Computed values

Formula; Symmetry; Method; Volume [A^3/atom]
BeHg3Te3S; R3m; PET-OMat-S (machine-learned potential); 30
CdB2PbO6; R-3; SevenNet-0 (machine-learned potential); 12